| Formula | System | Theory | Remark | Mean energy of the S p level in the valence band (above the valence band edge) [eV] | Bottom of the S p level in the valence band (above the valence band edge) [eV] | Top of the S p level in the valence band (above the valence band edge) [eV] | Filling of the S p level in the valence band [%] | Share on S of the S p level in the valence band [%] |
|---|---|---|---|---|---|---|---|---|
| S-doped InGaZnO₄ (R3m, 2.78% of O sites substituted, 1.4×10²¹ cm⁻³) | Ga and Zn in different layers, q = 0 dopant with periodic images, nearest neighbors 1 Ga and 3 Zn, r2SCAN lattice of the undoped host, site point group m, no SOC | TASK on r2SCAN geometries | not checked against measurements; another form is close in energy, and other methods may prefer it | -0.38 | -0.50 | -0.21 | 100 | 26 |